Simulation summary

* GaScO3 [C2/m], (100) face: r2SCAN ionization energy 6.74 eV
* Nd3N2SeBr [Pnma], (100) face: r2SCAN+D4 (remark: 4f levels left out) ionization energy 3.65 eV
* NbThN3 [Cmcm], (010) face: r2SCAN ionization energy 5.75 eV
* Mo2Cu3O9 [Pnma], (101) face: r2SCAN ionization energy 6.67 eV
* ordered BeGe0.5Si0.5N2 [Pc], (010) face: r2SCAN ionization energy 5.71 eV
* LuTlTe2 [R-3m], (0001) face: r2SCAN ionization energy 3.75 eV
* SrB4Se7 [Pmn21], (010) surface: r2SCAN ionization energy 4.87 eV
* SnAlAgTe4 [I-4], (100) face: r2SCAN+rVV10 ionization energy 4.93 eV
* indium(III) sulfide (In2S3) [R-3m], (0001) face: r2SCAN+rVV10 ionization energy 7.11 eV
* BiMn2O5 [Pbam], (100) surface: r2SCAN ionization energy 5.57 eV
* CaFeO5As [P-1], (110) face: r2SCAN+U ionization energy 6.48 eV
* Ca4Zr3TiO12 [I4mm], (100) surface: r2SCAN+rVV10 ionization energy 5.21 eV
* Bi2Pb2Sr3Te2S6 [P-3m1], (0001) face: r2SCAN+rVV10 ionization energy 5.77 eV
* Ga24HfSi5O48 [P2/m], (101) surface: r2SCAN ionization energy 7.74 eV
* VTi2O4 [Fdd2], (010) face: r2SCAN+U ionization energy 3.98 eV
* Mg2TeO5 [Cmcm], (110) face: r2SCAN+rVV10 ionization energy 7.10 eV